First-principles data

MoReSTe3 (#156), under 2 GPa pressure; r²SCAN+D3(BJ); unit-cell edge length a 3.387 angstrom; unit-cell parameter c 13.27 angstrom; density ρ 8.784 g/cc; mean distance to the closest neighbouring atom 2.603 angstrom; average nearest-neighbor distance at the 3-coordinate Mo site 2.432 angstrom
NbRuO4 (#65), +0.5% (010) biaxial strain; r²SCAN; average volume per atom 11.3 Å³ per atom
RuOS (#65); PBEsol; electronic density of states near the Fermi level (within about 0.2 eV) 0.618 states/eV per atom
AlWMo2 (#10), +1.6% (100) biaxial strain; PBEsol; electronic density of states near the Fermi level (within about 0.2 eV) 0.688 states/eV per atom; average band velocity magnitude at E_F 4.121 10⁵ m/s; strain energy 9.954 meV/atom; average in-plane stress (σ_xx + σ_yy)/2 (tensile > 0) 6.687 GPa
ordered Hf0.25Ti0.75S2 (#115); PBE0; computed direct band gap 1.549 eV
ordered W0.5Mo0.5Al5 (#149), -1.5% axial strain in the [11-20] direction; PBEsol; average volume per atom 15.0 Å³ per atom
ordered NiGe0.375Si0.625 (#6); r²SCAN; electronic density of states near the Fermi level (within about 0.4 eV) 0.272 states/eV per atom
GaAlAs2 (P3m1); r²SCAN (remark: doubtful: it includes the strain energy of another functional's geometry); E_f -0.53 eV atom⁻¹